First-principles data

Crystal & Symmetry & System & Functional & Remark & Result \\
\hline
triclinic Ca4C3S & P-1 & - & r2SCAN & - & 3d-projected local density of states at the Fermi level per eV per calcium atom 0.034; 2p-projected local density of states at the Fermi level per eV per carbon atom 0.007; 3p-projected local density of states at the Fermi level per eV per sulfur atom 0.005 \\
monoclinic InBiS2 & C2/c & - & r2SCAN with spin–orbit coupling & The undoped crystal's own electrons and holes change the coefficient by 10 μV/K or more up to 10²¹ per cm³ at 300 K, up to 10²¹ at 600 K and up to 10²¹ at 900 K, and the second set's often at heavier doping and lower temperature too. Those values, of which some even have their sign reversed, hang on the overlap, and on giving electrons and holes the same relaxation time. r2SCAN can close a real gap. HSE06 gives these bands no gap & intrinsic Seebeck coefficient at 300 K with DOS scattering -3 uV/K; intrinsic Seebeck coefficient at 600 K with DOS scattering -6 uV/K; intrinsic Seebeck coefficient at 900 K with DOS scattering -9 uV/K \\
monoclinic UPm2Ca3N6 & C2/m & - & r2SCAN & 4f levels left out & formation energy E_f calculated with spin–orbit coupling (SOC) -1.584 eV per atom \\
hexagonal Ta2Sr4O9 & P6_3/m & tungsten on the tantalum site (W_Ta) & r2SCAN with HSE06 band edges & - & ε(−2/−3) − E_v 5.68 eV; E_c − ε(−2/−3) 0.21 eV \\
tetragonal InMn2Zr3 & P4/mmm & - & r2SCAN with spin–orbit coupling & - & Mn orbital moment for magnetization along the c axis -0.004 Bohr magnetons; orbital moment μ_L of Mn for spins parallel to the a axis 0.001 Bohr magnetons \\
monoclinic RhY4Br5 & C2/m & - & r2SCAN+rVV10 & - & ΔE_f -1.6 eV per atom \\
rock-salt SrO & - & iron on the strontium site (Fe_Sr) & r2SCAN with HSE06 band edges & - & PL band width W(300 K) for hole capture by the 0 state 0.62 eV \\
B-Ta2O5 & C2/c & Si on O's site, site 4e at 0 0.1 0.25 & HSE06 & - & ε(+4/+3) − E_v 3.79 eV; E_c − ε(+4/+3) 0.91 eV; ε(+3/+2) − E_v 3.81 eV; E_c − ε(+3/+2) 0.89 eV \\
CsAu & Cmcm & - & r2SCAN shifted to the HSE06 gap with spin–orbit coupling & - & photon energy hν at the 10 per micron onset of direct absorption 1.58 eV; optical absorption coefficient for vertical transitions at a wavelength of 589 nm 26 per μm \\
tetragonal Ir4Tm5Si10 & P4/mbm & Mössbauer hyperfine parameters of 193Ir & r2SCAN & - & nuclear quadrupole splitting of Ir -1.36 mm/s; V_zz(Ir) -8.49 ×10²¹ V/m²; EFG asymmetry parameter η at the Ir site 0.48 \\
tetragonal Au2MnNb & P4/mmm & - & r2SCAN & - & V_zz(Au) -9.05 ×10²¹ V/m²; EFG asymmetry parameter η at the Au site 0.00; magnitude of C_Q(Au) 120 MHz; highest NQR transition frequency for Au 59.9 MHz \\
tetragonal MnK2CsCl5 & I4/mcm & - & r2SCAN with spin–orbit coupling & - & Mn orbital moment for magnetization along the c axis 0.004 Bohr magnetons; orbital moment μ_L of Mn for spins parallel to the a axis 0.005 Bohr magnetons \\
trigonal MoRb2F6 & P-3m1 & - & r2SCAN with spin–orbit coupling & - & magnetocrystalline anisotropy coefficient -3.37 MJ/m³; magnetic anisotropy energy (MAE) -3.2 meV per magnetic atom \\
Sn2As2Te5 & P-3m1 & electrons & r2SCAN with spin–orbit coupling & The undoped crystal's own electrons and holes change the coefficient by 10 μV/K or more up to 10¹⁹ per cm³ at 300 K, up to 10²⁰ at 600 K and up to 10²⁰ at 900 K, and the second set's often at heavier doping and lower temperature too. Those values, of which some even have their sign reversed, hang on the gap, and on giving electrons and holes the same relaxation time. r2SCAN usually makes a gap too narrow & Seebeck coefficient at 900 K and a carrier concentration of 1e+18 cm⁻³ 41 uV/K; Seebeck coefficient at 900 K and a carrier concentration of 1e+19 cm⁻³ 31 uV/K; Seebeck coefficient at 900 K and a carrier concentration of 1e+20 cm⁻³ -74 uV/K; Seebeck coefficient at 900 K and a carrier concentration of 1e+21 cm⁻³ -141 uV/K \\
orthorhombic In3Au2IrZr2Hf & Amm2 & - & r2SCAN & - & V_zz(Ir) -2.05 ×10²¹ V/m²; EFG asymmetry parameter η at the Ir site 0.51; magnitude of C_Q(Ir) 40.5 MHz; highest NQR transition frequency for Ir 21.1 MHz \\
ScPt2Au & P4/mmm & - & r2SCAN & - & V_zz(Au) -9.08 ×10²¹ V/m²; EFG asymmetry parameter η at the Au site 0.00; magnitude of C_Q(Au) 120 MHz; highest NQR transition frequency for Au 60.0 MHz \\
orthorhombic NaKS & Pnma & potassium self-interstitial (K_i), in the growth that favours it most & r2SCAN with HSE06 band edges & - & defect formation energy at the valence band maximum (q = +1) -0.94 eV \\
Co2Ta9S6 & P-62m & - & r2SCAN & The state that began with all its spins parallel has lost its moments, and lies 16 meV per spin above this order in r2SCAN, which is far less than parallel spins do in the model. So its spins don't follow the model, and none of these values can be relied on & Néel transition temperature 70 K; asymptotic Curie temperature -78 K; largest spin-wave velocity 40 km s⁻¹; minimum spin-wave velocity 27 km s⁻¹ \\
tetragonal InMn4Ti5 & P4/mmm & - & r2SCAN & - & E_hull 28 meV per atom \\
rhombohedral AlGa3O6 & R-3 & chlorine on the oxygen site (Cl_O), site 18f at 0.01 0.7 0.12, in the growth that favours it most & r2SCAN with HSE06 band edges & - & defect formation energy at the valence band maximum (q = +1) -0.62 eV \\
tetragonal PtPdRhFe & I-4m2 & - & r2SCAN with spin–orbit coupling & - & orbital moment μ_L of Pd for spins parallel to the a axis 0.022 Bohr magnetons; orbital moment μ_L of Pt for spins parallel to the a axis 0.119 Bohr magnetons \\
trigonal Cd7MgO8 & P3m1 & magnesium-on-cadmium antisite defect (Mg_Cd), site 1b at 1/3 2/3 0.49, in the growth that favours it most & r2SCAN with HSE06 band edges & - & defect formation energy at the valence band maximum (q = 0) 0.05 eV \\
orthorhombic AlHg2CsS4 & I222 & - & r2SCAN+rVV10 & - & V_zz(Hg) -68.7 ×10²¹ V/m²; EFG asymmetry parameter η at the Hg site 0.05 \\
tetragonal IrRhY2B2N2 & P-4m2 & Mössbauer hyperfine parameters of 193Ir & r2SCAN & - & nuclear quadrupole splitting of Ir 6.38 mm/s; V_zz(Ir) 41.4 ×10²¹ V/m²; EFG asymmetry parameter η at the Ir site 0.00 \\